DFT results

Calculations on KCNSe (space group P2₁/c, no. 14) with LDA yield a theoretical largest gap near EF of 3.330 eV and a theoretical HOMO-LUMO energy gap ΔEHL of 3.330 eV.

Calculations on a Se dopant on a P site in CuPS (space group Pnma, no. 62) (on 1 of 8 sublattice sites) with LDA yield a near-Fermi-level density of states (DOS, window half-width ≈ 0.4 eV) of 0.178 states/eV per atom.

Calculations on a neutral Pt vacancy in Y2PtSi3 (space group Fmmm) (24-atom cell) with PBEsol yield a near-Fermi-level density of states (DOS, window half-width ≈ 0.4 eV) of 0.374 states/eV per atom.

With HSE06, we obtain for neutral Au on the In site in In₃Cu₂Au₃Pd (space group P6̄2m, no. 189) (27-atom supercell) a near-Fermi-level density of states (DOS, window half-width ≈ 0.4 eV) of 0.276 states/eV per atom.